Computed values

α-O2Te (P4_12_12, no. 92)
functional: PBEsol
theoretical band-gap energy: 2.74 eV
measured: optical gap = 3.75 eV (α)

MgGa2SnN4 (Fmm2)
functional: r2SCANh
theoretical band-gap energy: 2.35 eV

Au3SbO4 (P-43n)
functional: HSE06
theoretical band-gap energy: 0.00 eV

As2GaIn3Sb2 (Pmm2, no. 25), -1% uniaxial deformation along [010]
functional: LDA
theoretical band-gap energy: 0.00 eV

ruthenium cobalt nickel silicide (RuCoNiSi6) (Imm2, no. 44)
functional: r2SCAN+rVV10
theoretical band-gap energy: 0.00 eV

HfTi2Cr2N5 (R3m), +2.4% biaxial strain in the (0001) plane
functional: HSE06
theoretical band-gap energy: 0.00 eV

Cu2ZnSiSe4 (Pmn21), at 1 GPa
functional: HSE12
theoretical band-gap energy: 2.13 eV
measured: Cu2ZnSiSe4 (orthorhombic, wurtzite-derived, Pmn21) at ambient pressure: band gap = 2.2 eV

BrInSe (P3m1, no. 156)
functional: HSEsol
theoretical band-gap energy: 2.49 eV

CaIn2Bi intermetallic (P4/mmm, no. 123)
functional: AM05
theoretical band-gap energy: 0.00 eV

AlB2-type Si2Y, +1% uniaxial deformation along [0001]
functional: HSE06
theoretical band-gap energy: 0.00 eV
measured: unstrained Si2Y (phase not stated): band gap = 0 eV (metallic, no gap)

C6H11NSe5 (P1), at 4 GPa
functional: optB88-vdW
theoretical band-gap energy: 1.25 eV

Zr3GeO8 (I-42m), +1.6% uniaxial strain along [001]
functional: SCAN+rVV10
theoretical band-gap energy: 4.64 eV

epsilon-Au3In, biaxially strained by +2.25% in the (001) plane
functional: r²SCAN
theoretical band-gap energy: 0.00 eV

copper cobalt tin selenide (CuCoSnSe4) (Imma, no. 74), ε_biax = +3% in the (001) plane, all other strains zero
functional: HSE06
theoretical band-gap energy: 0.76 eV

molybdenum tantalum sulfide (MoTaS4) (P-6m2, no. 187), -1.5% [0001] uniaxial strain, lateral dimensions fixed
functional: r2SCAN+rVV10
theoretical band-gap energy: 0.00 eV

CCuS2Ta2 (P3m1, no. 156)
functional: r²SCAN
theoretical band-gap energy: 0.00 eV

potassium lanthanum tin oxide (KLaSn2O6) (P4/mmm, no. 123)
functional: HSEsol
theoretical band-gap energy: 3.04 eV

In2Al5P6As (R3m), +1.5% biaxial strain in the (11-20) plane
functional: HSE06
theoretical band-gap energy: 1.88 eV

B2Sb3N4P (I-4m2)
functional: LDA
theoretical band-gap energy: 0.00 eV

indium gallium sulfide (In2GaS) (Cmcm, no. 63), biaxially strained by -1% in the (010) plane
functional: r²SCAN
theoretical band-gap energy: 0.00 eV

Ba2HgAs2 (Cmc21), -2.4% biaxial strain in the (001) plane
functional: evGW@r2SCAN
theoretical band-gap energy: 0.47 eV

NbTiSnS6 (P3m1)
functional: rev-vdW-DF2
theoretical band-gap energy: 0.00 eV

AuAg2Sn2 intermetallic (Pmma, no. 51)
functional: PBEsol
theoretical band-gap energy: 0.00 eV

lanthanum yttrium copper oxide (LaYCu2O4) (P-3m1, no. 164)
functional: HSE06
theoretical band-gap energy: 3.94 eV